DFT results

ScIr₂Ga (#225) was studied in WC, where its D(E) averaged from about 0.2 eV below to about 0.2 eV above EF equals 0.109 states/eV per atom. Within optB88-vdW, Zr₃NiO (#63) (biaxial ε∥ = -0.75%, (010) plane) is found to have a D(E) averaged from about 0.2 eV below to about 0.2 eV above EF of 0.706 states/eV per atom. MoW₂AlN₄ (#156) was studied in DFT-r2SCAN, where its D(E) averaged from about 0.2 eV below to about 0.2 eV above EF equals 0.554 states/eV per atom. Within DFT-r2SCAN, InGaTe (P3m1) (-2% uniaxial strain along [0001]) is found to have a D(E) averaged from about 0.2 eV below to about 0.2 eV above EF of 0.289 states/eV per atom, a mean carrier speed at the Fermi energy of 7.740 10⁵ m/s, an energy relative to the unstrained structure of 1.052 meV/atom and an axial stress under uniaxial loading (tensile positive) of -0.453 GPa. RhIrCu₆ (#123) was studied in DFT-PBEsol (remark: doubtful), where its D(E) averaged from about 0.2 eV below to about 0.2 eV above EF equals 0.776 states/eV per atom. MoNiAu₂ (#99) was studied in DFT-r2SCAN, where its D(E) averaged from about 0.2 eV below to about 0.2 eV above EF equals 0.679 states/eV per atom, its mean carrier speed at the Fermi energy equals 4.028 10⁵ m/s, its Drude plasma energy ħω_p averaged over directions equals 5.143 eV, its Drude ħω_p (ab-plane component) equals 5.486 eV, its Drude ħω_p (c-axis component) equals 4.376 eV and its ρ0λ averaged over transport directions equals 9.508 10⁻¹⁶ Ω m². PtAg₂In (#119) was studied in AM05, where its D(E) averaged from about 0.2 eV below to about 0.2 eV above EF equals 0.328 states/eV per atom and its mean carrier speed at the Fermi energy equals 10.87 10⁵ m/s. TiCu₂Al (#225) was studied in DFT (LDA), where its D(E) averaged from about 0.2 eV below to about 0.2 eV above EF equals 0.418 states/eV per atom and its mean carrier speed at the Fermi energy equals 4.976 10⁵ m/s. WNbMoAl (#99) was studied in AM05, where its D(E) averaged from about 0.2 eV below to about 0.2 eV above EF equals 0.935 states/eV per atom. CrNi₃S₄ (#215) was studied in DFT-PBEsol, where its D(E) averaged from about 0.2 eV below to about 0.2 eV above EF equals 1.097 states/eV per atom. Within DFT-HSE06, ReNi₂ (#63) is found to have a D(E) averaged from about 0.2 eV below to about 0.2 eV above EF of 0.383 states/eV per atom. Within mBEEF, YScGa (#129) is found to have a D(E) averaged from about 0.2 eV below to about 0.2 eV above EF of 1.066 states/eV per atom. Within DFT-HSE06, SrNiGa₃ (#107) is found to have a D(E) averaged from about 0.2 eV below to about 0.2 eV above EF of 0.373 states/eV per atom. La₂Ni₂GeAs (#187) was studied in DFT-PBEsol, where its D(E) averaged from about 0.2 eV below to about 0.2 eV above EF equals 0.659 states/eV per atom, its Voigt–Reuss–Hill shear modulus equals 37.91 GPa, its Young's modulus E in the Hill approximation equals 101.1 GPa, its C11 equals 160.1 GPa, its C12 equals 98.99 GPa and its C13 equals 69.52 GPa. NiGeSb (R-3m) was studied in DFT-r2SCAN, where its D(E) averaged from about 0.2 eV below to about 0.2 eV above EF equals 0.307 states/eV per atom, its Drude plasma energy ħω_p averaged over directions equals 5.060 eV, its Drude ħω_p (ab-plane component) equals 5.546 eV, its Drude ħω_p (c-axis component) equals 3.910 eV, its ρ0λ averaged over transport directions equals 15.71 10⁻¹⁶ Ω m² and its in-plane ρ0 × λ (⊥ c) equals 13.11 10⁻¹⁶ Ω m². Within DFT-PBEsol, Zn₅Cu₄ (#139) (16 GPa) is found to have a D(E) averaged from about 0.2 eV below to about 0.2 eV above EF of 0.209 states/eV per atom. Fe4HfSi3 (P4/mmm) (-2% biaxial strain in the (001) plane) was studied in MS-PBEl (remark: doubtful: the average over energy may be far from the value at the Fermi level itself, and can even change the other way), where its D(E) averaged from about 0.2 eV below to about 0.2 eV above EF equals 0.241 states/eV per atom. ZrVSi (P4/nmm) (on the lattice of NbVSi) was studied in WC, where its D(E) averaged from about 0.2 eV below to about 0.2 eV above EF equals 0.445 states/eV per atom. Within mBEEF, corundum divanadium trioxide (biaxial ε∥ = +1%, (112̄0) plane) is found to have a D(E) averaged from about 0.2 eV below to about 0.2 eV above EF of 0.547 states/eV per atom, a spin polarization around the Fermi energy of 99.99 % and a largest single-site spin moment (m_max) of 1.959 Bohr magnetons. Measurements on unstrained V2O3 (R-3c) find an ordered moment of 1.2 μB (for V). Within DFT-HSE06, Y₂Fe₄Si₃Ge (#38) (ε_biax = +2.4% in the (001) plane, all other strains zero) is found to have a D(E) averaged from about 0.2 eV below to about 0.2 eV above EF of 0.344 states/eV per atom, an energy relative to the unstrained structure of 20.21 meV/atom and a direction-averaged in-plane stress σip (positive for tension) of 8.670 GPa. NbCo₅ (#65) was studied in r2SCAN+rVV10, where its D(E) averaged from about 0.2 eV below to about 0.2 eV above EF equals 0.645 states/eV per atom, its spin polarization around the Fermi energy equals -60.56 % and its largest single-site spin moment (m_max) equals 1.756 Bohr magnetons. ZrTaAl (Imma) was studied in DFT-PBEsol, where its D(E) averaged from about 0.2 eV below to about 0.2 eV above EF equals 0.873 states/eV per atom, its Voigt–Reuss–Hill shear modulus equals 77.48 GPa, its Young's modulus E in the Hill approximation equals 196.3 GPa, its Drude plasma energy ħω_p averaged over directions equals 3.683 eV, its ρ0λ averaged over transport directions equals 12.57 10⁻¹⁶ Ω m² and its Poisson's ratio (Hill) equals 0.267. Within DFT (LDA), beta-NiMn is found to have a D(E) averaged from about 0.2 eV below to about 0.2 eV above EF of 0.738 states/eV per atom, a mean carrier speed at the Fermi energy of 3.446 10⁵ m/s, a spin polarization around the Fermi energy of -65.34 % and a largest single-site spin moment (m_max) of 3.564 Bohr magnetons. Ba₂Cd₂P₂O (#139) (lattice parameters set to Ba₂Sr₂P₂O values) was studied in WC, where its D(E) averaged from about 0.2 eV below to about 0.2 eV above EF equals 0.277 states/eV per atom. Ba2CuO2F2 (I4/mmm) was studied in DFT-r2SCAN, where its D(E) averaged from about 0.2 eV below to about 0.2 eV above EF equals 0.105 states/eV per atom. Within optPBE-vdW, MgCoGe (P4/nmm) (-0.75% biaxial strain in the (001) plane) is found to have a D(E) averaged from about 0.2 eV below to about 0.2 eV above EF of 0.597 states/eV per atom, an energy relative to the unstrained structure of 0.784 meV/atom and a direction-averaged in-plane stress σip (positive for tension) of -1.247 GPa. Within DFT-r2SCAN, Au₅Ge (#12) is found to have a D(E) averaged from about 0.2 eV below to about 0.2 eV above EF of 0.319 states/eV per atom. ordered IrIn₀.₅Ga₀.₅ (#123) was studied in DFT-HSE06, where its D(E) averaged from about 0.2 eV below to about 0.2 eV above EF equals 0.254 states/eV per atom, its Voigt–Reuss–Hill shear modulus equals 85.97 GPa, its Young's modulus E in the Hill approximation equals 228.4 GPa, its C11 equals 376.7 GPa, its C12 equals 114.6 GPa and its C13 equals 179.9 GPa. Within DFT (LDA), Ta₂NbCN₂ (#6) is found to have a D(E) averaged from about 0.2 eV below to about 0.2 eV above EF of 0.228 states/eV per atom. Within DFT-HSE06, B2 CoFe (#221) is found to have a D(E) averaged from about 0.2 eV below to about 0.2 eV above EF of 0.129 states/eV per atom, a spin polarization around the Fermi energy of 78.35 % and a largest single-site spin moment (m_max) of 3.337 Bohr magnetons. In the lab, CoFe (Pm-3m) shows an ordered moment of 2.9 μB (for Fe, ordered alloy, neutron diffraction and magnetometer). Ni₂AuAl (#123) was studied in SCAN (remark: doubtful: the average over energy may be far from the value at the Fermi level itself, and can even change the other way), where its D(E) averaged from about 0.2 eV below to about 0.2 eV above EF equals 0.441 states/eV per atom and its mean carrier speed at the Fermi energy equals 2.158 10⁵ m/s. LaRhCo₂ (#166) was studied in DFT-HSE06, where its D(E) averaged from about 0.2 eV below to about 0.2 eV above EF equals 0.385 states/eV per atom, its spin polarization around the Fermi energy equals -2.05 % and its largest single-site spin moment (m_max) equals 2.081 Bohr magnetons.